Calculations on CuZnRuO₄ (space group Imma) with r2SCAN+U yield a heat of formation of -1.2 eV/atom.
Calculations on pyrite-type OsSe₂ with r2SCAN yield a heat of formation of -0.3 eV/atom. Measurements on it find a formation enthalpy of -28.7 kcal/mol (298 K).
Calculations on Pd₉PtGa₂ (space group P4/mmm) with r2SCAN yield a heat of formation of -0.3 eV/atom.
With r2SCAN, we obtain for Pt₆In₂H (space group Fm3̄m) a heat of formation of -0.4 eV/atom.
Calculations on Sc₆RuIn₃ (space group P2₁/m) with r2SCAN yield a heat of formation of -0.5 eV/atom.
Calculations on Sr₃PdZn₂ (space group Pnma) with r2SCAN yield a heat of formation of -0.4 eV/atom.
With r2SCAN, we obtain for BaBiO(BO3) (space group C2/m) a heat of formation of -2.4 eV/atom.
With r2SCAN, we obtain for Ni₅P₂ (space group P6₃cm) a heat of formation of -0.5 eV/atom. Measurements on Ni5P2 (phase not stated) find a formation enthalpy of -104.24 kcal/mol (298 K).
With r2SCAN, we obtain for Li2MgUS4 (space group P2/m) a heat of formation of -1.7 eV/atom.
With r2SCAN, we obtain for PtAgSn₂ (space group P3̄m1) a heat of formation of -0.3 eV/atom.
With r2SCAN+U+rVV10, we obtain for K₂LiMoCl₆ (space group R3̄m) a heat of formation of -1.9 eV/atom.
Calculations on La₁₀Sb₃Te₃ (space group P6̄2m) with r2SCAN+rVV10 yield a heat of formation of -1.3 eV/atom.
Calculations on ordered SrBr₁.₆Cl₀.₄ (space group P4/n) with r2SCAN+rVV10 yield a heat of formation of -2.5 eV/atom.
With r2SCAN, we obtain for Sc2Co5GaB2 (space group P4/mbm) a heat of formation of -0.5 eV/atom.
With r2SCAN+rVV10, we obtain for Rb3USn2S6 (space group C2/m) a heat of formation of -1.3 eV/atom.
Calculations on NaPuF₅ (space group P1̄) with r2SCAN+U yield a heat of formation of -3.6 eV/atom.
With r2SCAN, we obtain for InNp₂F₈ (space group C2/m) a heat of formation of -3.7 eV/atom.
With r2SCAN, we obtain for HfO2 (space group C2/m) a heat of formation of -3.7 eV/atom. In the lab, HfO2 (phase not stated) shows a formation enthalpy of -273.6 kcal/mol (298.15 K, combustion calorimetry).
Calculations on Ni₅Cu (space group P4/mmm) with r2SCAN yield a heat of formation of 0.0 eV/atom.
With r2SCAN+rVV10, we obtain for Fr2SnBrCl5 (space group I4mm) a heat of formation of -1.8 eV/atom.
Calculations on Tl₃AuO₆ (space group P1̄) with r2SCAN yield a heat of formation of -0.6 eV/atom.
Calculations on WPd₄ (space group R3̄m) with r2SCAN yield a heat of formation of 0.0 eV/atom.
Calculations on SrAl₄Sb₂O₁₂ (space group I4/m) with r2SCAN yield a heat of formation of -2.7 eV/atom.
Calculations on KMnVBr₆ (space group C2/c) with r2SCAN+U+rVV10 yield a heat of formation of -1.3 eV/atom.
Calculations on RbPb2LaCl8 (space group Pmmm) with r2SCAN+rVV10 yield a heat of formation of -2.0 eV/atom.
With r2SCAN+rVV10, we obtain for K₃TlU₂Te₆ (space group C2/m) a heat of formation of -1.1 eV/atom.
Calculations on Rb₂LiYAt₆ (space group Fm3̄m) with r2SCAN+rVV10 yield a heat of formation of -1.3 eV/atom.
Calculations on Pd₅AuH₄ (space group C2/m) with r2SCAN yield a heat of formation of -0.1 eV/atom.
Calculations on Cs2BaThSe4 (space group P2/m) with r2SCAN+rVV10 yield a heat of formation of -2.0 eV/atom.
Calculations on LaAuZnAs2 (space group P3m1) with r2SCAN yield a heat of formation of -0.8 eV/atom.
With r2SCAN+rVV10, we obtain for β-HgO₂ a heat of formation of 0.0 eV/atom.
Calculations on Co₂RhS₄ (space group Imma) with r2SCAN yield a heat of formation of -0.6 eV/atom.